DFT results

## reaction HONO⁺(g) → NO(g) + OH⁺(g), parent molecule: nitrous acid
ωB97M-V//ωB97X-D3(BJ) results
remark: not checked against measurements
dissociation energy at 0 K: 4.22 eV